First-principles data

With HSE06@PBE, we obtain for the (010) surface of Ta2O5 (space group Cmmm) (19.5 Å film) an electron affinity of 4.03 eV. Measurements on Ta2O5 (phase not stated) find an electron affinity of 3.3 eV.

Calculations on the (101) facet of tetragonal GaNaTe2 (space group No. 140) (slab thickness = 15.5 Å) with HSE06@PBE yield an electron affinity of 4.03 eV.

With revPBE, we obtain for the (10-10) surface of wurtzite AlAs (space group P63mc) (3.5 Å film) an electron affinity of 2.82 eV. As measured, AlAs (F-43m) has an electron affinity of 3.56 eV.

Calculations on the (11-20) facet of trigonal InBP2 (space group No. 156) (slab thickness = 7.2 Å) with DFT (PBEsol) yield an electron affinity of 4.31 eV.

With DFT (PBEsol), we obtain for the (111) facet of diamond cubic elemental silicon (space group No. 227) (12.6 Å slab, dangling bonds saturated with H) an electron affinity of 3.88 eV.

Calculations on a sheet of BiSbSeTe2 (space group P21/m) (1 layer) with rev-vdW-DF2 yield an electron affinity of 4.41 eV.

Calculations on a two-dimensional crystal of rhombohedral Ga2TeSe (space group No. 160) (1 monolayer) with HSE06@PBE (remark: doubtful) yield an electron affinity of 3.54 eV.

Calculations on a two-dimensional crystal of monoclinic MoWS2Te2 (space group No. 8) (1 monolayer) with DFT (PBEsol) (remark: doubtful) yield an electron affinity of 3.28 eV.

Calculations on the (001) surface of ZnS (space group P42/mnm) (11.4 Å film) with r2SCAN meta-GGA yield an electron affinity of 3.34 eV. As measured, ZnS (phase not stated) has an electron affinity of 3.9 eV (300 K).

With DFT (PBEsol), we obtain for the (010) facet of monoclinic Ga4InAs3Sb2 (space group No. 8) (slab thickness = 6.3 Å) an electron affinity of 4.73 eV.

With r2SCAN+rVV10, we obtain for the (100) facet of orthorhombic zirconium oxide (space group No. 29) (slab thickness = 7.9 Å) (remark: doubtful: the cells may differ in a second way, such as a distortion that only some of them made, so their differences needn't come from the stated change) an electron affinity of 3.61 eV. In the lab, ZrO2 (phase not stated) shows an electron affinity of 2.5 eV.

Calculations on a (110) film of BaMg2N2 (about 11 Å thick (on the ordered crystal's own axes), with Ca for the outermost Ba) with HSE06 hybrid DFT yield an electron affinity of 3.25 eV.

With DFT (PBE), we obtain for the (100) facet of tetragonal TiZrSr2O6 (space group No. 87) (slab thickness = 5.7 Å) an electron affinity of 1.83 eV.

With r2SCAN meta-GGA, we obtain for Ti substituting for Sb (site 1 of 3) in a sheet of BiSb3Se6 (1 in 6) (remark: doubtful) an electron affinity of 4.78 eV.

Calculations on a two-dimensional crystal of orthorhombic boron nitride (space group No. 42) (2 ML) with r2SCAN+rVV10 yield an electron affinity of 1.32 eV. Experiment gives BN (cubic, F-43m) an electron affinity of -0.3 eV.

With r2SCAN meta-GGA, we obtain for a two-dimensional crystal of hexagonal WSeTe (space group No. 186) (2 ML) (remark: doubtful) an electron affinity of 4.61 eV.

With PBE+D4, we obtain for a two-dimensional crystal of tetragonal BiLaO2I2 (space group No. 99) (2 ML) (remark: doubtful) an electron affinity of 5.12 eV.

With DFT (PBE), we obtain for the (10-11) facet of rhombohedral carbon (space group No. 148) (13.4 Å slab, dangling bonds saturated with H) an electron affinity of 0.34 eV.

With HSE06@PBE, we obtain for the (001) facet of rock-salt yttrium mononitride (slab thickness = 12.1 Å) an electron affinity of 2.58 eV.

With rev-vdW-DF2, we obtain for a two-dimensional crystal of monoclinic palladium(II) selenite (space group No. 11) (2 ML) an electron affinity of 4.34 eV.

With DFT (PBEsol), we obtain for the (100) facet of orthorhombic Cd2SSe (space group No. 31) (slab thickness = 8.4 Å) an electron affinity of 4.34 eV.

With r2SCAN meta-GGA, we obtain for the (100) facet of monoclinic AgKSb2S4 (space group No. 5) (slab thickness = 13.6 Å) an electron affinity of 3.27 eV.

Calculations on the (110) surface of Ga3AsSb2 (space group Cmc21) (4.1 Å film) with r2SCAN meta-GGA yield an electron affinity of 3.68 eV.

Calculations on the (100) facet of tetragonal Al2InSb3 (space group No. 119) (slab thickness = 4.4 Å) with DFT (PBEsol) yield an electron affinity of 3.81 eV.

Calculations on the (11-20) facet of rhombohedral AlLaH6 (space group No. 166) (slab thickness = 9.7 Å) with r2SCAN meta-GGA yield an electron affinity of 2.96 eV.

Calculations on the (110) facet of chalcopyrite copper gallium selenide (slab thickness = 10.1 Å) with DFT (PBE) yield an electron affinity of 4.26 eV. When CuGaSe2 (I-42d) is measured, the electron affinity is 4 eV.

With DFT (PBE), we obtain for the (001) facet of orthorhombic Al2SiO5 (space group No. 63) (slab thickness = 9.1 Å) an electron affinity of 2.70 eV.

With DFT (PBEsol), we obtain for the (100) facet of orthorhombic zirconium orthogermanate (space group No. 65) (slab thickness = 13.1 Å) an electron affinity of 6.63 eV.

Calculations on the (100) facet of orthorhombic AuRbO2 (space group No. 63) (slab thickness = 7.1 Å) with HSE06@PBE yield an electron affinity of 2.26 eV.

Calculations on the (11-20) surface of Ga3SbAs2 (space group P3m1) (6.3 Å film) with DFT (PBE) yield an electron affinity of 4.58 eV.

With HSE06@PBE, we obtain for the (001) facet of α-cristobalite silicon dioxide (slab thickness = 8.5 Å) an electron affinity of 3.59 eV. In experiments on SiO2 (amorphous), the electron affinity is 0.9 eV (300 K, approximate).

Calculations on the (11-20) facet of hexagonal trilithium antimonide (space group No. 194) (slab thickness = 11.4 Å) with PBE+D3 yield an electron affinity of 3.52 eV. In experiments on Li3Sb (hexagonal, P63/mmc), the electron affinity is 2.9 eV (n-type).